Simulation summary

Within PBE, InSc$_{2}$Y$_{2}$N$_{5}$ (space group I4mm) (+2% (001) biaxial strain) is found to have a calculated minimum direct band gap of 0.359 eV.
Within WC, Co$_{2}$MoHfSi$_{2}$ (space group Pmc2$_{1}$) (-0.75% (001) biaxial strain) is found to have a DOS near E$_{F}$ (about ±0.4 eV) of 0.573 states/eV per atom.